DFT results

Q: What does r2SCAN meta-GGA give for Ca$_{2}$Ge$_{3}$ [#63]?
A: The ρ × λ (worst axis) is 39.9 ×10⁻¹⁶ Ω m².

Task: estimate the r2SCAN meta-GGA result for La$_{2}$Ir$_{3}$PtP$_{4}$ [#115].
Answer: ρ × λ (worst axis) 41.5 ×10⁻¹⁶ Ω m²

Task: estimate the r2SCAN meta-GGA result for Ca$_{2}$TiIrO$_{6}$ [#14].
Answer: ρ × λ (worst axis) 37.5 ×10⁻¹⁶ Ω m² and transport spin polarization -100 %

Task: estimate the r2SCAN meta-GGA result for CaPt$_{2}$Al$_{2}$ [#129].
Answer: ρ × λ (worst axis) 23.7 ×10⁻¹⁶ Ω m²

Q: What does r2SCAN meta-GGA give for Y$_{2}$IrAl$_{7}$Ge$_{4}$ [#113]?
A: The ρ × λ (worst axis) is 113 ×10⁻¹⁶ Ω m².

Task: estimate the r2SCAN+U result for Mn3 O12 Ra4 Y1 [R3̄m].
Answer: ρ × λ (worst axis) 82.7 ×10⁻¹⁶ Ω m² and transport spin polarization 97 %

Q: What does r2SCAN meta-GGA give for AuGeSi [#38]?
A: The ρ × λ (worst axis) is 98.4 ×10⁻¹⁶ Ω m².

Q: What does r2SCAN meta-GGA give for Au$_{7}$GaGe$_{2}$ [#65]?
A: The ρ × λ (worst axis) is 21.5 ×10⁻¹⁶ Ω m².